{"formula": "CdHg3Zn4Se8", "sg": "P3m1", "xc": "r2SCAN meta-GGA", "mean atomic volume [Å^3/atom]": 26}